{"compound": "trigonal ordered LiLuPdSi0.5Ge0.5", "space_group": "P3m1", "system": "3 + 3 superlattice", "method": "TPSS", "theoretical energy band gap [eV]": 0.41}
{"compound": "Mg2SeS", "space_group": "Pmc21", "system": "1 + 1 superlattice", "method": "GLLB-SC", "remark": "doubtful", "hole eff. mass (directional harmonic avg.) [m₀]": 0.829}
{"compound": "chalcopyrite zinc tin phosphide", "space_group": "I-42d", "method": "GLLB-SC", "hole eff. mass (directional harmonic avg.) [m₀]": 0.190}
{"compound": "trigonal K6OSeS", "space_group": "P3m1", "system": "1 + 1 superlattice", "method": "LDA", "E_onset (α = 10 μm⁻¹) [eV]": 2.846, "reflectance (589 nm) [%]": 15.14, "index of refraction at 589 nm": 2.263, "optical constant k at λ = 589 nm": 0.141, "index of refraction at 193 nm": 1.078, "optical constant k at λ = 193 nm": 1.283}
{"compound": "Mg2LiY", "space_group": "P4/mmm", "system": "1 + 1 superlattice", "method": "PBEsol", "average volume per atom [A^3/atom]": 23.7}
{"compound": "orthorhombic ordered AlSb0.5As0.5", "space_group": "Cmmm", "system": "3 + 3 superlattice", "method": "r2SCAN", "E_form [eV atom⁻¹]": -0.34}
{"compound": "CaF2-type nickel disilicide", "method": "HSE06", "ν_VRH": 0.351, "polycrystalline longitudinal sound velocity [km/s]": 6.872, "aggregate shear-wave velocity VS [km/s]": 3.293, "ΘD (elastic) [K]": 468.7}
{"compound": "trigonal ordered Ta0.5Nb0.5S2", "space_group": "P-3m1", "system": "4 + 4 superlattice", "method": "r²SCAN+D3(BJ)", "average volume per atom [A^3/atom]": 19.2}